Simulation summary

Q: What does rVV10 give for ZrSn2S6 (space group R-3)?
A: The lowest optical phonon at the zone centre (negative if imaginary) is -44.21 cm⁻¹.